Within GGA-PBEsol, hexagonal VWGe (P-62m) (remark: without LO-TO splitting) is found to have a highest optical phonon frequency at Γ of 313 cm⁻¹. Within r²SCAN+D3(BJ), orthorhombic YTeBr (Pmmn) (+2% biaxial strain in the (001) plane) is found to have a lowest ω_opt(Γ) (< 0 if imaginary) of 50.79 cm⁻¹. Within r²SCAN, orthorhombic vanadium monoboride (Pnma) (on the lattice of MnB) is found to have a density of states within about 0.2 eV of the Fermi energy of 0.219 states/eV per atom. Within GGA-PBEsol, Y2Pd2O5 (P42/m) is found to have a bulk modulus B_0 of 159 GPa. Within r²SCAN, orthorhombic WV3C4 (Amm2) is found to have a calculated density of 6.822 g cm⁻³, a nearest-neighbor distance averaged over all atoms of 1.957 Å, an a-axis length of 3.206 Å, a unit-cell parameter b of 6.435 Å, a lattice parameter c of 9.078 Å and a ⟨d⟩ from the V site to its 4 NNs of 1.956 Å. trigonal MgYCu2Ga2 (P-3m1) was studied in PET-OMat-S (machine-learned potential), where its C44 equals 41.83 GPa, its VRH Poisson's ratio equals 0.263, its v_L (polycrystal) equals 4.769 km s⁻¹, its polycrystalline shear wave velocity equals 2.703 km s⁻¹ and its Debye temperature Θ_D from the average sound velocity equals 343.2 K. TiCuZnAl (F-43m) was studied in HSE03+SOC, where its average volume per atom equals 14.3 Å^3/atom. Within r²SCAN+rVV10, Nb6Cr (C2/m) (-1% uniaxial strain along [100]) is found to have a density of states within about 0.2 eV of the Fermi energy of 1.182 states/eV per atom, an E_strained − E_unstrained of 0.445 meV per atom and a uniaxial stress σ (positive in tension) of -0.918 GPa. Within GGA-PBEsol, hexagonal MnIn (P6/mmm) is found to have an average volume per atom of 18.9 Å^3/atom. rhombohedral MgSnGe2O6 (R3) was studied in r²SCAN (remark: doubtful: it includes the strain energy of another functional's geometry), where its E_form equals -1.86 eV atom⁻¹. Within r²SCAN, MgRh2Si (Fm-3m) is found to have a density of states within about 0.2 eV of the Fermi energy of 0.304 states/eV per atom, a mean Fermi velocity ⟨v_F⟩ of 4.830 10⁵ m/s, a G_H of 82.70 GPa, a Hill Young's modulus E_H of 218.4 GPa, a C11 of 306.8 GPa and a C12 of 150.5 GPa. Within LDA (VWN), hexagonal LaPdSi (P-6m2) (+2.4% uniaxial strain along [1-100]) is found to have a density of states within about 0.2 eV of the Fermi energy of 0.811 states/eV per atom and a mean Fermi velocity ⟨v_F⟩ of 3.549 10⁵ m/s.